Simulation summary

AgTeI (P4_122) by r2SCAN+rVV10 -> calculated VBM–CBM gap 0.9 eV
lithium magnesium silicide (Li2MgSi) (F-43m) by hybrid DFT (HSE06) -> calculated VBM–CBM gap 0.5 eV
Ba3In2S5Cl2 (Amm2) by r2SCAN+rVV10 -> calculated VBM–CBM gap 2.2 eV
MgAl2Se4 (R-3m) by hybrid DFT (HSE06) -> calculated VBM–CBM gap 2.1 eV